Simulation summary

formula & symmetry & method & remark & result \\
\hline
ordered Hg0.6Zn0.4S & Imm2 & GGA-PBEsol & doubtful: the gap is so narrow that the bands may be inverted & harmonic average of the effective mass of holes over crystal directions 0.103 m0 \\
MgSnS3 & Pnma & GGA-PBEsol & - & harmonic average of the effective mass of holes over crystal directions 0.364 m0; arithmetic mean of the Voigt and Reuss shear moduli 17.79 GPa; Hill-averaged Young's modulus 49.16 GPa; Poisson's ratio (Voigt–Reuss–Hill average) 0.382; polycrystalline P-wave velocity 4.872 km s⁻¹ \\
ordered GaP0.25As0.5Sb0.25 & Pmm2 & HSE & doubtful & harmonic average of the effective mass of holes over crystal directions 0.292 m0 \\
Ba3BN3 & P4/mmm & r²SCAN & doubtful & harmonic average of the effective mass of holes over crystal directions 0.574 m0 \\
Fr2TlGaCl6 & Fm-3m & PBEsol+SOC & - & harmonic average of the effective mass of holes over crystal directions 0.695 m0; arithmetic mean of the Voigt and Reuss shear moduli 9.10 GPa; Hill-averaged Young's modulus 24.11 GPa; C11 46.12 GPa; C12 11.49 GPa \\
ScIn2SbTe6 & Pm & DFT-LDA & - & harmonic average of the effective mass of holes over crystal directions 0.218 m0 \\
K2Mg2PBi & P4mm & r²SCAN & doubtful & harmonic average of the effective mass of holes over crystal directions 0.535 m0 \\
ordered In0.25Al0.75Sb0.25As0.75 & P3m1 & TASK & - & harmonic average of the effective mass of holes over crystal directions 0.292 m0 \\
K2SrSiO4 & I-42m & PBEsol+D3 & doubtful & harmonic average of the effective mass of holes over crystal directions 2.411 m0 \\
Al4Sb3As & P21 & r²SCAN+D4 & doubtful: the gap is so narrow that the bands may be inverted & harmonic average of the effective mass of holes over crystal directions 0.122 m0 \\
BaIn2O4 & P21/m & HSE & doubtful & harmonic average of the effective mass of holes over crystal directions 1.432 m0 \\
ordered Ga0.8Al0.2As0.2P0.8 & R3m & SOGGA & - & harmonic average of the effective mass of holes over crystal directions 0.214 m0 \\
Mn3ReGa4Si4 & I4mm & r²SCAN & doubtful & harmonic average of the effective mass of holes over crystal directions 0.712 m0 \\
SrC2N2Se2 & C2/c & GGA-PBEsol & doubtful & harmonic average of the effective mass of holes over crystal directions 1.670 m0 \\
Li2ZnSnSeTe3 & Cm & vdW-DF2 & doubtful: the gap is so narrow that the bands may be inverted & harmonic average of the effective mass of holes over crystal directions 0.440 m0 \\
Hf2N2S & I4/mmm & r²SCAN & - & harmonic average of the effective mass of holes over crystal directions 0.718 m0 \\